First-principles data

hydrogen interstitial (H_i) in a-In-Ga-Zn-O with In:Ga:Zn = 2:1:2, 161-atom model no. 2; HISS (remark: a learned potential made the glass; not checked against measurements); (+1/-1) transition level below the conduction band minimum (most stable site for each charge state, hydride only for charge -1) -0.76 eV; E$_{c}$ − E(+1/-1), lowest-energy site for each charge state -0.51 eV
H_i in a-InGaZnO$_{4}$ (quench rate 3 K/ps), mean value over the sites; r2SCAN (remark: a learned potential made the glass; not checked against measurements; the RPA puts such levels lower in energy); energy below the CB edge at which the +1 and -1 charge states have equal formation energies (only the hydride counted for -1) -1.09 eV
interstitial O in amorphous In-Ga-Zn oxide (In:Ga:Zn = 1:3:2), at a site where it rests at charge 0 as a peroxide ion, with O bonded to Ga at 1.92 Å, Zn at 2.12 Å, and O bonded to Ga at 1.89 Å, Zn at 2.00 Å; HSE06 (remark: a learned potential made the glass; not checked against measurements, and a related check on crystals missed; the RPA puts such levels lower in energy; one site in one model); E$_{c}$ − ε(0/2-) 1.09 eV
substitutional nitrogen impurity (N_O) in an amorphous oxide of In and Ga in the atomic ratio 3:1, at an O site with original In–O bond lengths of 2.15, 2.16, 2.17 and 2.21 Å; DD-PBE0 (remark: a learned potential made the glass; not checked against measurements, and a related check on crystals missed; a single hole may be bound too weakly; one site in one model); E$_{c}$ − ε(0/1-) 1.54 eV; ε(0/1-) − E$_{v}$ 1.41 eV
substitutional nitrogen impurity (N_O) in an amorphous oxide of In and Zn in the atomic ratio 1:3, on a host O site, original nearest neighbours Zn (1.99 Å), Zn (2.02 Å), In (2.13 Å) and In (2.30 Å); HSE06 (relaxed in HSE06) (remark: a learned potential made the glass; not checked against measurements, and a related check on crystals missed; the RPA puts such levels lower in energy; one site in one model); E$_{c}$ − ε(1+/1-) 1.17 eV
oxygen interstitial (O_i) in a-In-Ga-Zn-O with In:Ga:Zn = 3:2:1, at a site where it rests at charge 0 as a peroxide ion, with O bonded to In at 2.35 Å, In at 2.38 Å, In at 2.44 Å, and O bonded to In at 2.13 Å, In at 2.17 Å, In at 2.43 Å; HSE06 (remark: a learned potential made the glass; not checked against measurements, and a related check on crystals missed; the RPA puts such levels lower in energy; one site in one model); E$_{c}$ − ε(0/2-) 1.04 eV
substitutional nitrogen impurity (N_O) in an amorphous oxide of In and Zn in the atomic ratio 1:2, on the oxygen site formerly bound to zinc at 2.00 and 2.09 Å and to indium at 2.08 and 2.09 Å; HISS (remark: a learned potential made the glass; not checked against measurements, and a related check on crystals missed; a single hole may be bound too weakly; one site in one model; may include the glass's own relaxation; includes a lasting rearrangement of the glass); E$_{c}$ − ε(1+/0) 0.58 eV; E$_{c}$ − ε(0/1-) 0.93 eV; ε(1+/0) − E$_{v}$ 2.41 eV; ε(0/1-) − E$_{v}$ 2.06 eV
an interstitial O2 molecule in amorphous In-Ga-Zn oxide (In:Ga:Zn = 2:1:3), mean over sites beside voids; HSE06 (relaxed in HSE06) (remark: a learned potential made the glass; not checked against measurements, and a related check on crystals missed); E$_{c}$ − ε(0/2-) 0.71 eV; E$_{c}$ − ε(0/1-) 0.77 eV; E$_{c}$ − ε(1-/2-) 0.64 eV
an adatom of S on free-standing monolayer h-BN; r2SCAN+rVV10 (remark: the conduction band edge is a weakly bound state; such values missed their lab check); E$_{c}$ − ε(0/1-) 2.15 eV
substitutional nitrogen impurity (N_O) in an amorphous oxide of In and Zn in the atomic ratio 2:1, first shell of the O site before the defect is introduced: Zn at 1.98 Å, In at 2.12, 2.12 and 2.59 Å; HSE06 (remark: a learned potential made the glass; not checked against measurements, and a related check on crystals missed; a single hole may be bound too weakly; one site in one model); E$_{c}$ − ε(1+/0) 0.46 eV; E$_{c}$ − ε(0/1-) 0.55 eV; ε(1+/0) − E$_{v}$ 1.44 eV; ε(0/1-) − E$_{v}$ 1.34 eV
self-trapped-hole peroxide state (q = +2) in a-In-Ga-Zn-O with In:Ga:Zn = 2:1:1, in a few-Å radius around a VBM O site, initial first shell: 1 Zn at 1.98 Å and 3 In at 2.15, 2.17, 2.32 Å; DD-PBE0 (remark: a learned potential made the glass; not checked against measurements, and a related check on crystals missed; one site in one model); E$_{c}$ − ε(2+/0) 1.48 eV; ε(2+/0) − E$_{v}$ 1.49 eV
interstitial O in amorphous In-Ga oxide (In:Ga = 1:2), at a site where it rests at charge 0 as a peroxide ion, with O bonded to Ga at 1.82 Å, and O bonded to Ga at 1.81 Å, Ga at 2.22 Å; r2SCAN (remark: a learned potential made the glass; not checked against measurements, and a related check on crystals missed; a single hole may be bound too weakly; one site in one model; includes a lasting rearrangement of the glass; a lower form of another sort isn't counted; the holes would rather be in the valence band); E$_{c}$ − ε(1-/2-) 1.79 eV; ε(1-/2-) − E$_{v}$ -0.02 eV